Computed values

c-silicon, pair made of a Se substitutional and an Au substitutional, charge +1, spin 1, about C3v symmetry, nucleus: Se with 3 Si at 2.42 to 2.43 Å and 1 Au at 2.74 Å, part of the defect, 2.74 Å from the atom with the most spin; HSE (remark: the ground state is unsure; the isotropic part lacks core polarization; in a test radical the isotropic part was over 25% off the all-electron value); smallest-magnitude principal value of the ⁷⁷Se hyperfine tensor -14.7 MHz; intermediate-magnitude principal value of the ⁷⁷Se hyperfine tensor -14.7 MHz; selenium-77 hyperfine interaction tensor eigenvalue with the largest absolute value -21.2 MHz